Phosphorus incorporated on the nitrogen sublattice in aluminum nitride (spin magnetic moments of 1 and 0 μB in charge states +1 and 0, respectively) was studied in r2SCAN + one-dimensional multiphonon theory with HSE06 coupling (remark: from an extrapolated curve; near or past the s-wave limit, so it only shows fast capture; depends on where the coupling is taken; such values missed their lab check badly, and real capture can be far faster), where its direct multiphonon capture cross-section at 300 K (hole capture at charge 0) equals 2.9e-14 cm².